We ran r²SCAN on orthorhombic Ca3NbO6 [#36] and found that its density is 3.49 g cm⁻³, its decomposition energy ΔE_d (compound minus competing phases) is 151 meV atom⁻¹ and its E_coh is 5.90 eV per atom. When tetragonal Bi2MgNb2O9 [#139] is calculated with r²SCAN+rVV10, the density is 7.08 g cm⁻³, the decomposition energy ΔE_d (compound minus competing phases) is 178 meV atom⁻¹ and the E_coh is 5.57 eV per atom. We ran r²SCAN+rVV10 on orthorhombic Sc5Ga2Sb [#63] and found that its density is 4.71 g cm⁻³, its decomposition energy ΔE_d (compound minus competing phases) is -16 meV atom⁻¹, its E_coh is 4.51 eV per atom and its density of states at the Fermi level is 0.48 per eV per atom. When orthorhombic Sc2Os5B4 [#55] is calculated with r²SCAN, the density is 13.90 g cm⁻³, the decomposition energy ΔE_d (compound minus competing phases) is 11 meV atom⁻¹, the E_coh is 7.20 eV per atom and the density of states at the Fermi level is 0.15 per eV per atom.